DFT results

ordered Ge0.75Si0.25 in R3m, rhombohedral
functional: PW91
frequency of the lowest Γ-point optical mode (negative values denote imaginary frequencies): 67.58 cm-1

AgSn2 in Fm-3m, cubic, using the IrSn2 cell parameters
functional: revPBE
frequency of the lowest Γ-point optical mode (negative values denote imaginary frequencies): 138.5 cm-1

InN3Sc2 in Immm, orthorhombic, applied [100]–[010] shear of +2.25%
functional: PET-OMAD-S (machine-learned potential)
frequency of the lowest Γ-point optical mode (negative values denote imaginary frequencies): 143.8 cm-1

cobalt sulphate (CoSO4) in Cmcm, orthorhombic, at a pressure of 1.5 GPa
functional: DFT-PBE
frequency of the lowest Γ-point optical mode (negative values denote imaginary frequencies): 108.7 cm-1

Ga2TeSe, sheet, +3% uniaxial strain along a shortest lattice vector
functional: PET-OMat-S+D3(BJ) (machine-learned potential)
frequency of the lowest Γ-point optical mode (negative values denote imaginary frequencies): 45.29 cm-1

BeZnSeTe in P3m1
functional: DFT-PBE
frequency of the lowest Γ-point optical mode (negative values denote imaginary frequencies): 60.61 cm-1

niobium(IV) sulfide (NbS2), two-dimensional crystal, strained +1% along both in-plane axes
functional: GFN1-xTB (tight binding)
frequency of the lowest Γ-point optical mode (negative values denote imaginary frequencies): 181.1 cm-1

ordered Cd0.5Zn0.5Se in P3m1, trigonal
functional: PBE+D4
frequency of the lowest Γ-point optical mode (negative values denote imaginary frequencies): 35.06 cm-1

fluorite-type cobalt disilicide in Fm-3m, cubic, uniaxially strained by -2% along [111]
functional: PET-MAD-S 1.6 (machine-learned potential)
frequency of the lowest Γ-point optical mode (negative values denote imaginary frequencies): 303.8 cm-1

rock-salt zirconium(III) nitride, +2.25% strain along [001], no Poisson relaxation
functional: PET-OMAD-S (machine-learned potential)
frequency of the lowest Γ-point optical mode (negative values denote imaginary frequencies): 440.6 cm-1

ordered InTe0.5Se0.5 in R3m, rhombohedral
functional: PET-OMAD-S+D3(BJ) (machine-learned potential)
frequency of the lowest Γ-point optical mode (negative values denote imaginary frequencies): 33.94 cm-1

Cd2Dy4LiMn in R-3m, rhombohedral
functional: SevenNet-l3i5 (machine-learned potential)
frequency of the lowest Γ-point optical mode (negative values denote imaginary frequencies): 38.79 cm-1

NbNiSi in F-43m
functional: DFT (LDA)
frequency of the lowest Γ-point optical mode (negative values denote imaginary frequencies): 266.2 cm-1

Ga2Li in Fm-3m, cubic, using the AuGa2 cell parameters
functional: RPBE
frequency of the lowest Γ-point optical mode (negative values denote imaginary frequencies): 76.22 cm-1

ordered WGe0.5Si1.5 in Cm, monoclinic
functional: MACE-MPA-0 (machine-learned potential)
frequency of the lowest Γ-point optical mode (negative values denote imaginary frequencies): 124.5 cm-1

ordered Ge1.5Si0.5C in P6_3/mmc, hexagonal
functional: DFT-r2SCAN
frequency of the lowest Γ-point optical mode (negative values denote imaginary frequencies): -99.79 cm-1

C3GePb4 in P-43m, cubic
functional: SevenNet-0 (machine-learned potential)
frequency of the lowest Γ-point optical mode (negative values denote imaginary frequencies): 39.27 cm-1

beta-N2SZr2, applied [1-100]–[11-20] shear of +0.75%
functional: DFT (LDA)
frequency of the lowest Γ-point optical mode (negative values denote imaginary frequencies): 75.90 cm-1
orientationally averaged electronic relative permittivity εr,∞: 9.816
n∞ (orientational average): 3.133

BiCsO2 in P4mm, tetragonal
functional: MACE-MPA-0 (machine-learned potential)
frequency of the lowest Γ-point optical mode (negative values denote imaginary frequencies): 67.60 cm-1

In2AlAs3 in Imm2
functional: revPBE
frequency of the lowest Γ-point optical mode (negative values denote imaginary frequencies): 54.64 cm-1

CoSiTi in P-62m, hexagonal, +1% equibiaxial strain in (0001)
functional: SevenNet-0 (machine-learned potential)
frequency of the lowest Γ-point optical mode (negative values denote imaginary frequencies): 102.8 cm-1

CdMgO4Sn2 in Amm2, orthorhombic
functional: MACE-MPA-0 (machine-learned potential)
remark: doubtful: it relaxed to a cell whose proportions differ from the given one's by over 8%
frequency of the lowest Γ-point optical mode (negative values denote imaginary frequencies): -40.18 cm-1

ordered AlAs0.5P0.5 in P-4m2, tetragonal, uniaxially strained by -3% along [001]
functional: DFT (LDA)
frequency of the lowest Γ-point optical mode (negative values denote imaginary frequencies): 113.4 cm-1

Cu2NiRh2 in Immm, orthorhombic
functional: SevenNet-0 (machine-learned potential)
frequency of the lowest Γ-point optical mode (negative values denote imaginary frequencies): 84.56 cm-1

SSe2TeZn4 in Amm2, orthorhombic
functional: DFT (LDA)
frequency of the lowest Γ-point optical mode (negative values denote imaginary frequencies): 46.67 cm-1

AlNPSb in R3m, rhombohedral, using the GaAlNP cell parameters
functional: DFT (LDA)
frequency of the lowest Γ-point optical mode (negative values denote imaginary frequencies): 23.30 cm-1

epsilon-iron monosilicide in P2_13, cubic, +1% equibiaxial strain in (111)
functional: PET-MAD-S 1.6 (machine-learned potential)
frequency of the lowest Γ-point optical mode (negative values denote imaginary frequencies): 202.5 cm-1

Heusler InMgPd2
functional: DFT-PBE
frequency of the lowest Γ-point optical mode (negative values denote imaginary frequencies): 100.7 cm-1

tungsten dinitride (WN2) in P6_3/mmc, hexagonal
functional: DFT-PBE
frequency of the lowest Γ-point optical mode (negative values denote imaginary frequencies): 121.7 cm-1

HfCoSi in F-43m
functional: SevenNet-0 (machine-learned potential)
frequency of the lowest Γ-point optical mode (negative values denote imaginary frequencies): 153.4 cm-1

1T-platinum(IV) selenide in P-3m1, trigonal, +1% equibiaxial strain in (0001)
functional: vdW-DF-cx
frequency of the lowest Γ-point optical mode (negative values denote imaginary frequencies): 160.2 cm-1

BGaInSb3 in P3m1, trigonal
functional: PET-OMAD-S (machine-learned potential)
frequency of the lowest Γ-point optical mode (negative values denote imaginary frequencies): 37.00 cm-1